First-principles data

r²SCAN gives an In atom (bonded to 5 O; 3.28 Å from the defect) at interstitial H (charge -1; as a hydroxyl; nearest metals Ga at 2.5 Å, In at 2.6 Å, Zn at 2.8 Å, Zn at 2.9 Å and In at 3.1 Å) in a-InGaZnO$_4$ (remark: such values missed their lab check, which had only other elements; a learned potential made the glass; it may ionize in a larger cell; metals trap two of the electrons, and in HSE06 such forms are almost never as stable as charge +1; the sign means little, as η is near 1) a ¹¹⁵In nuclear quadrupole coupling constant (C_Q) of -167 MHz and an electric field gradient asymmetry parameter of 0.96.